Simulation summary

1. Th3N4 (thorium nitride) (space group R-3m): PBEsol density 10.82 g/cm³; vs experimental value: density 10.5 g/cm³ (rhombohedral, theoretical density)